Formula & Space group & Functional & Remark & ΔH$_{mix}$ relative to Sn$_{5}$Si$_{3}$ (Amm2) and Pb$_{5}$Si$_{3}$ (Amm2) [meV/atom] \\
\hline
orthorhombic SnPb$_{4}$Si$_{3}$ & Amm2, No. 38 & HSE06 & doubtful: the cell and its end members may not have kept one structure & 38.36 \\